DFT results

KCu2F5 [Pmc21] was studied in r²SCAN, where its V/N equals 15.8 Å³/atom.
Ge2OsTa2W [#5] was studied in r²SCAN, where its mass density equals 15.48 g/cm3, its cohesive energy per atom equals 6.81 eV atom⁻¹ and its Fermi-level density of states equals 0.49 per eV per atom.
Within r2SCAN+rVV10, Ba2AuSbO3 [I4mm] is found to have a formation energy from the elements of -1.86 eV atom⁻¹.
Within r²SCAN, Ca3GeZn5 [#12] is found to have a mass density of 4.66 g/cm3, a cohesive energy per atom of 2.33 eV atom⁻¹ and a Fermi-level density of states of 0.483 per eV per atom.
Within GGA-PBE, Ni3InH [P63/mmc] (element: H) is found to have an average binding energy of the H atoms of 0.33 eV atom⁻¹, a volume change upon hydrogen uptake relative to the hydrogen-free structure of 2.9 %, an energy of the fully H-extracted structure relative to competing phases of 30 meV atom⁻¹, a magnitude of the volume expansion relative to the H-free host of 2.9 % and a mean hydrogen binding energy of 0.33 eV.
La5Pb3I [P63/mcm] was studied in r²SCAN, where its net spin moment equals 0.22 μB/atom.
Cu4S3Tl [#123] was studied in HSEsol, where its formation energy from the elements equals -0.31 eV atom⁻¹.
Within HSEsol, Cl6Fr2NaSb [#225] is found to have a V/N of 31.2 Å³/atom.